DFT results

Calculations on an O atom (bonded to 2 In and 2 Zn at 2.02 to 2.22 Å) in InGaZnO4 (amorphous, low density, 5.53 g/cm³) (defect-free, quenched sample 6) with LAK on r²SCAN geometries (remark: such values missed their lab check; a learned potential made the glass) yield a quadrupole coupling C_Q of ¹⁷O of 1.33 MHz.